| Crystal | Symmetry | Case | Functional | Remark | Result | observed |
|---|---|---|---|---|---|---|
| LiHg2InS4 | I-4 | - | TASK | - | calculated bandgap energy 2.02 eV | - |
| Hf4 Ir3 Rh3 | #67 | (2,2) superlattice | r2SCAN | - | N(E) within ~0.4 eV of E$_F$ 0.645 states/eV per atom | - |
| MnIr2Co | P4/mmm | - | PBEsol | - | N(E) within ~0.4 eV of E$_F$ 1.085 states/eV per atom; spin polarisation in the vicinity of the Fermi level 41.64 %; maximum spin magnetic moment on a single atom 2.408 Bohr magnetons; orbital moment m$_{orb}$ of the most strongly magnetic element 0.050 Bohr magnetons; Hill shear modulus 192.8 GPa; modulus of elasticity (Hill average) 476.4 GPa | - |
| MgPd3Cu2 | P-3m1 | - | HSE06 | doubtful: it includes the strain energy of another functional's geometry | enthalpy of formation -0.51 eV per atom | - |
| Al2 Ni1 Pd1 Tc2 Ti2 | #115 | (1,1) superlattice | PET-OMat-S (machine-learned potential) | - | Hill shear modulus 88.57 GPa; modulus of elasticity (Hill average) 228.0 GPa; Hill-averaged Poisson ratio 0.287; longitudinal wave speed c$_L$ in a polycrystal 6.292 km s⁻¹; v$_t$ (polycrystal) 3.439 km s⁻¹; θ$_D$ from the mean sound velocity 472.0 K | - |
| MnB2 | P6/mmm | - | LDA | not the ground state | net magnetization 0.54 Bohr magnetons per atom | saturation moment per atom = 0.0833 μB (AlB2 type, bulk magnetic measurements) |
| Al1 Sc1 Te3 | #44 | (1,1) superlattice | mBJ | doubtful | average electron effective mass 1.81 m₀ | - |
| Fe1 Nb1 Ni2 | #123 | - | PET-OMat-S (machine-learned potential) | - | elastic tensor component C$_{44}$ 127.7 GPa; highest Γ-point phonon frequency of the simulation cell 252.7 cm-1; Hill-averaged Poisson ratio 0.256; longitudinal wave speed c$_L$ in a polycrystal 5.748 km s⁻¹; v$_t$ (polycrystal) 3.292 km s⁻¹; θ$_D$ from the mean sound velocity 470.6 K | - |
| Ag2 Ga1 In1 Pt4 | #123 | (2,2) superlattice | r2SCAN | - | density 15.18 g cm⁻³; average distance from each atom to its closest neighbor 2.748 Å; lattice parameter along the a axis 2.944 Å; lattice parameter c 29.79 Å; mean Ga–neighbor distance (12 nearest neighbors) 2.720 Å; mean In–neighbor distance (12 nearest neighbors) 2.848 Å | - |
| Al2 Cu2 Rh1 | #83 | (1,1) superlattice | r2SCAN | - | N(E) within ~0.4 eV of E$_F$ 0.361 states/eV per atom | - |
| LiYbAg2P2 | P-3m1 | - | HSE06 | - | enthalpy of formation -0.55 eV per atom | - |
| Ni1 Pt1 Ti6 | #200 | (1,1) superlattice | HSE06 | - | N(E) within ~0.4 eV of E$_F$ 0.755 states/eV per atom | - |
| Al2 As1 P1 | #187 | (1,1) superlattice | r2SCAN | - | N(E) within ~0.4 eV of E$_F$ 0.190 states/eV per atom; Hill shear modulus 39.93 GPa; modulus of elasticity (Hill average) 106.0 GPa; Hill-averaged Poisson ratio 0.328; longitudinal wave speed c$_L$ in a polycrystal 6.319 km s⁻¹; v$_t$ (polycrystal) 3.199 km s⁻¹ | - |
| Hf3 Ir2 Ru4 Zr3 | #123 | (1,1) superlattice | HSE06 | - | V/N 17.1 A^3/atom | - |
| Pd2Pt2CoNi | P4mm | 1 + 1 superlattice | LDA (VWN) | - | N(E) within ~0.4 eV of E$_F$ 1.315 states/eV per atom; spin polarisation in the vicinity of the Fermi level -40.29 %; maximum spin magnetic moment on a single atom 2.013 Bohr magnetons | - |
| Cs1 Fr1 H2 Pt1 | #107 | (3,3) superlattice | vdW-DF2 | - | enthalpy of formation -0.43 eV per atom | - |
| Ni1 O4 Pt1 | #164 | (4,4) superlattice | rVV10 | - | enthalpy of formation -0.65 eV per atom | - |
| Ag2 Bi1 Sb1 | #51 | (1,1) superlattice | r2SCAN | - | index of refraction at 193 nm 0.898; extinction coefficient k at 193 nm 1.809 | - |
| NbNi | P4/mmm | - | SevenNet-l3i5 (machine-learned potential) | doubtful: it relaxed to a cell whose proportions differ from the given one's by over 8% | Hill shear modulus 50.76 GPa; modulus of elasticity (Hill average) 142.0 GPa; elastic tensor component C$_{11}$ 283.8 GPa; elastic tensor component C$_{12}$ 172.3 GPa; elastic tensor component C$_{13}$ 218.1 GPa; elastic tensor component C$_{33}$ 370.8 GPa | NbNi (amorphous): Young's modulus = 130 GPa |
| Hf2 Se1 Zr1 | #63 | - | PBEsol | - | V/N 19.7 A^3/atom | - |
| InBr | Fm-3m | - | AFQMC | - | cohesive energy 2.751 eV per atom | - |
| Bi1 In1 Se2 | #166 | - | PET-OMAD-S+D3(BJ) (machine-learned potential) | - | bulk modulus B 51 GPa | - |
| BiInP2 | R3m | - | PET-OMAD-S (machine-learned potential) | - | V/N 22.4 A^3/atom | - |
| Co1 Fe2 Ni1 Pt2 | #99 | - | r2SCAN | - | enthalpy of formation -0.18 eV per atom | - |